Calculated properties

wurtzite GaN (P63mc), P on N's site next to P on N's site, charge +2, Cs symmetry by r2SCAN meta-GGA → average distance between the defect P atom and 3 neighboring Ga atoms 2.254 Å, net spin magnetic moment 0 Bohr magnetons